First-principles data

Task: estimate the DFT (PBE) result for Zn2Hg2S2TeSe in Pm (-1.5% biaxial strain in the (001) plane).
Answer: theoretical bandgap energy 0.00 eV

Q: What does HSE06 hybrid DFT give for GaAlN2 in R3m, no. 160 (constrained to the InAlN2 lattice)?
A: The theoretical bandgap energy is 2.49 eV.

Task: estimate the DFT (PBE) result for Sr3Hg3As2P in P-6, no. 174.
Answer: theoretical bandgap energy 0.00 eV

Task: estimate the DFT (PBE) result for CdZnTe2 in P-4m2, no. 115 (uniaxial [001] strain of +1.6%, laterally clamped).
Answer: theoretical bandgap energy 0.65 eV